We ran GGA-PBEsol on Al$_{2}$CoTi (space group R-3m) (remark: doubtful: the cell is unstable against strain in DFT) and found that its stiffness matrix element C11 is 193.7 GPa, its stiffness matrix element C12 is 89.40 GPa, its stiffness matrix element C13 is 78.36 GPa, its stiffness matrix element C33 is 264.0 GPa and its stiffness matrix element C44 is 30.37 GPa.
We ran BEEF-vdW on Sr2CuO2ClI (space group I4mm) and found that its D(E) averaged from about 0.4 eV below to about 0.4 eV above E$_{F}$ is 0.167 states/eV per atom.
When VSe$_{5}$ (space group Cmcm) is calculated with HSE12s, the computed E$_{g}$ is 0.00 eV.
When RhCoRu$_{2}$Hf$_{8}$ (space group I4/mmm) is calculated with MVS, the net magnetization is 0.06 μB per atom.
When the (11-20) surface plane of SnCdPb$_{2}$Te$_{4}$ (space group R3m) (11.2 Å thick) is calculated with GGA-PBEsol, the computed smallest valence-to-conduction band gap at the same k-point is 0.551 eV.
We ran GGA-PBEsol on a neutral O vacancy (3-fold site) in CdSnWO6 (space group P42nm) (36-atom cell, from the pure elements) and found that its formation energy E$_{f}$ is 3.13 eV.
We ran r2SCAN meta-GGA on HfGeSiN$_{4}$ (space group I2$_{1}$2$_{1}$2$_{1}$) and found that its lattice parameter a is 6.070 angstrom, its unit-cell parameter b is 6.938 angstrom and its lattice parameter c is 7.390 angstrom.
When $\mathrm{V_{Al}}^{0}$ in AlCu$_{3}$Te$_{4}$ (space group I-42m) (32-atom host supercell, chemical potentials taken from the elemental phases) is calculated with HSE06 hybrid DFT (remark: doubtful: it includes the strain energy of another functional's geometry), the formation energy E$_{f}$ is 3.43 eV.
We ran DFT-LDA on the (001) surface of LaZnAl (space group C2/m) (10.9 Å film) and found that its computed E$_{g}$ is 0.00 eV.
We ran DFT-LDA on $\mathrm{Ti_{Mo}}^{0}$ (4-fold site) in Mo$_{5}$Ti$_{5}$Ge$_{3}$Si$_{3}$ (space group Cm) (32-site supercell) and found that its D(E) averaged from about 0.4 eV below to about 0.4 eV above E$_{F}$ is 0.540 states/eV per atom.
We ran BEEF-vdW on a neutral O interstitial in ScBiRu2O6 (space group R3) (30-atom cell, from the pure elements) (remark: doubtful: it includes the strain energy of another functional's geometry) and found that its formation energy E$_{f}$ is -0.32 eV.
We ran DFT-LDA on the (100) surface plane of GaRh$_{2}$BaAs (space group I4mm) (6.3 Å thick) and found that its D(E) averaged from about 0.2 eV below to about 0.2 eV above E$_{F}$ is 0.677 states/eV per atom.